Computed values

[DFT (PBE)] CMo (No. 194) (remark: doubtful: the average over energy may be far from the value at the Fermi level itself, and can even change the other way): density of states N(E) averaged over approximately EF ± 0.4 eV = 0.365 states/eV per atom
[DFT (PBE)] As2Nb3P4Ta3 (No. 8), (001)-plane biaxial strain: -1%: density of states N(E) averaged over approximately EF ± 0.4 eV = 0.234 states/eV per atom, E(ε) − E(0) = 3.116 meV per atom, avg. in-plane stress (+ = tension) = -2.937 GPa
[DFT (LDA)] Mn3NPt (No. 166), (10-10)-plane biaxial strain: +1%: density of states N(E) averaged over approximately EF ± 0.4 eV = 1.275 states/eV per atom, largest atomic spin magnetic moment = 1.862 μ_B
[DFT (r2SCAN)] Ba2Cu3O8Y (No. 123), (001)-plane biaxial strain: -3% (remark: doubtful): density of states N(E) averaged over approximately EF ± 0.4 eV = 0.398 states/eV per atom